DFT results

crystal; space group; system; theory; remark; result
Cu₅Ni₂La₅(102̄) slab; C2/m; without spin polarization; DFT (r2SCAN); -; surface energy γ 0.9 J m-2
Sc5S7; C2/m; -; DFT (r2SCAN); -; incompressibility 90 GPa
ZnLaPO; P4/nmm; -; phonons at Γ and the response to a field (r2SCAN+rVV10); -; "AMSET input static dielectric constant ε_0 22.7; effective energy of the polar optical phonons 42 meV"
Ta₅B₆(131) slab; Cmmm; -; DFT (r2SCAN); -; electron work function 4.4 eV
Hf3PSe3; Pm-3m; -; r2SCAN+rVV10; -; incompressibility 122 GPa
Li₅SbO₅; C2/m; -; DFT (r2SCAN); -; "density 3.69 g/cm³; formation energy ΔE_cp relative to the most competing phases -17 meV atom⁻¹; energy of cohesion 4.28 eV per atom"
Hf₃YN₄; R3̄m; -; r2SCAN, from the Fermi surface; -; mean plasma frequency 6.91 eV
PbTi2O6; C2/m; -; harmonic phonons in HSE06 (as a correction to r2SCAN's); -; "mean phonon wavenumber at the HSE06 level 370 cm^-1; ZPE (HSE06) 68.9 meV atom⁻¹; minimum phonon frequency over cell-doubling q-points from HSE06 (negative values denote imaginary frequencies) 54 cm^-1; maximum phonon frequency (HSE06) 874 cm^-1; one-dimensional root-mean-square displacement of titanium at 0 K (HSE06) 0.0384 angstrom; HSE06-calculated mean force constant of the titanium sublattice 367 N/m"
AlV₂; I4/mmm; -; DFT (r2SCAN); the magnetic order is undecided; "largest atom-resolved magnetic moment 0.68 μB; saturation magnetization 0.00 T; unsigned degree of spin polarisation at E_F 0.00 %; energy of the lowest non-ferromagnetic order relative to the ferromagnetic state -2 meV per magnetic atom"
Y3IrO6; R-3; -; DFT (r2SCAN); -; incompressibility 104 GPa
MnP-type zirconium monotelluride; -; -; Meep, on r2SCAN; -; "polarization extinction ratio (PER) of the wire grid at 365 nm 24.5 dB; wire-grid transmission for the passed polarisation at 365 nm 66 %"
Cr₂Ga₄O₉; C2/m; temperature: 300; Boltzmann equation in PET-OMat, on a structure that the potential relaxed and DFT didn't; -; "orientationally averaged κ_ph at room temperature from the BTE with MLIP force constants 16.60 W/mK; lattice thermal conductivity along the most conductive direction at room temperature from the Boltzmann transport equation with a machine-learned potential 18.93 W/mK; smallest principal value of the MLIP-based BTE lattice thermal conductivity tensor at room temperature 13.60 W/mK; ratio of maximum to minimum directional lattice thermal conductivity at room temperature from the Boltzmann transport equation with a machine learning interatomic potential 1.39; MLIP-BTE average κ_lat at room temperature with no isotope scattering 16.79 W/mK; MLIP-predicted mean relative line width of the phonon modes at room temperature from the Peierls-Boltzmann equation 0.85 %"